Computed values

tetragonal TiSn5In2O2 (I4/mmm); DFT (LDA) (remark: doubtful: it includes the strain energy of another functional's geometry); energy of mixing ΔE_mix (reference states: Ti3InO and Sn3InO, both in space group Pm-3m): 22.22 meV atom⁻¹
Li3Hg2In3Te8 (P-4); DFT (LDA); m_e*: 0.10 mₑ